First-principles data

Task: estimate the DFT (PBEsol) result for Hf4Sn2CN (P-3m1).
Answer: density ρ 12.20 g/cm³, average nearest-neighbor distance 2.443 angstrom, unit cell dimension a 3.269 angstrom, length of lattice vector c 14.38 angstrom and mean distance between the hafnium site and the 3 closest atoms 2.252 angstrom

Q: What does DFT (PBEsol) give for Mg3ZnSi2O8 (Pmc21)?
A: The density ρ is 3.674 g/cm³, the average nearest-neighbor distance is 1.763 angstrom, the unit cell dimension a is 5.998 angstrom, the b-axis length is 4.772 angstrom, the length of lattice vector c is 10.19 angstrom and the mean distance between the zinc site and the 6 closest atoms is 2.150 angstrom.

Task: estimate the DFT (PBEsol) result for LiZnAlF6 (lithium zinc aluminum fluoride) (P312).
Answer: density ρ 3.913 g/cm³, average nearest-neighbor distance 1.862 angstrom, unit cell dimension a 4.869 angstrom, length of lattice vector c 4.409 angstrom and mean distance between the zinc site and the 6 closest atoms 2.058 angstrom

Task: estimate the DFT (PBE) result for CsCl-type nickel beryllide.
Answer: density ρ 6.310 g/cm³, average nearest-neighbor distance 2.262 angstrom, unit cell dimension a 2.612 angstrom and mean distance between the beryllium site and the 8 closest atoms 2.262 angstrom
When it is measured, the density is 6.25 g/cm³ (B2) and a = 2.608 Å (CsCl type (B2)).

Task: estimate the DFT (PBE) result for hexagonal tungsten monocarbide.
Answer: density ρ 15.45 g/cm³, average nearest-neighbor distance 2.207 angstrom, unit cell dimension a 2.922 angstrom, length of lattice vector c 2.847 angstrom and mean distance between the tungsten site and the 6 closest atoms 2.207 angstrom
When WC (P-6m2) is measured, the density is 15.63 g/cm³ (given as specific gravity) and a = 2.903, c = 2.837 Å.

Q: What does DFT (PBE) give for Mg6GeZnSe8 (C2/m)?
A: The density ρ is 4.526 g/cm³, the average nearest-neighbor distance is 2.741 angstrom, the unit cell dimension a is 13.52 angstrom, the b-axis length is 7.795 angstrom, the length of lattice vector c is 6.761 angstrom and the conventional-cell β is 109.5 degrees.

Q: What does DFT (PBEsol) give for ordered Hf0.25Zr0.75Si (Pm)?
A: The density ρ is 6.832 g/cm³, the average nearest-neighbor distance is 2.583 angstrom, the unit cell dimension a is 5.262 angstrom, the b-axis length is 3.769 angstrom, the length of lattice vector c is 6.918 angstrom and the conventional-cell β is 90.11 degrees.

Task: estimate the DFT (PBE) result for Sr2NbGaO6 (strontium niobium gallium oxide) (Fm-3m).
Answer: density ρ 5.697 g/cm³, average nearest-neighbor distance 2.154 angstrom, unit cell dimension a 7.968 angstrom and mean distance between the gallium site and the 6 closest atoms 1.996 angstrom

Task: estimate the PBE+D3(BJ) result for GeSiN2 (P3m1).
Answer: density ρ 4.052 g/cm³, average nearest-neighbor distance 1.824 angstrom, unit cell dimension a 2.943 angstrom, length of lattice vector c 7.033 angstrom and mean distance between the germanium site and the 3 closest atoms 2.012 angstrom

Q: What does DFT (PBEsol) give for Al3TaO7 (C2221)?
A: The density ρ is 5.631 g/cm³, the average nearest-neighbor distance is 1.877 angstrom, the unit cell dimension a is 7.260 angstrom, the b-axis length is 9.506 angstrom, the length of lattice vector c is 6.391 angstrom and the first-shell ⟨d⟩ at the Al site is 2.100 angstrom.

Task: estimate the DFT (PBEsol) result for the Ru-Fe-Sn compound Ru2FeSn (Fm-3m) ((001)-plane biaxial strain: +2.4%).
Answer: density ρ 10.52 g/cm³, average nearest-neighbor distance 2.684 angstrom, minimum first-shell distance around Ru 2.684 angstrom, maximum first-shell Ru–neighbour separation r_max 2.684 angstrom and lattice strain perpendicular to the (001) planes -2.430 %

Task: estimate the DFT (PBEsol) result for Pb2ZrTiO6 (P4/mmm).
Answer: density ρ 8.189 g/cm³, average nearest-neighbor distance 2.139 angstrom, unit cell dimension a 4.052 angstrom, length of lattice vector c 8.020 angstrom and mean distance between the zirconium site and the 6 closest atoms 2.053 angstrom